First-principles data

formula & space group & functional & result \\
\hline
rhombohedral Ba3GdIrO6 & R-3c, no. 167 & r²SCAN & 5d-projected electron count per Ir site in the occupied bands 7.1; mean energy of the filled iridium 5d states measured from the valence band edge -2.38 eV; 2p-projected electron count per O site in the occupied bands 5.1; mean energy of the filled oxygen 2p states measured from the valence band edge -3.25 eV \\
orthorhombic La2Pd2Si3 & Cmcm, no. 63 & r²SCAN & mean Bader charge on lanthanum atoms 1.46 e; mean Bader charge on palladium atoms -0.65 e; mean Bader charge on silicon atoms -0.54 e \\